Computed values

With r2SCAN meta-GGA, we obtain for LiPrCo26Ni14Al4B12 in R3m a formation energy from the elements of -0.24 eV per atom.
Calculations on Ca2PdSn(SO4)6 in R3 with r2SCANh yield a formation energy from the elements of -1.65 eV per atom.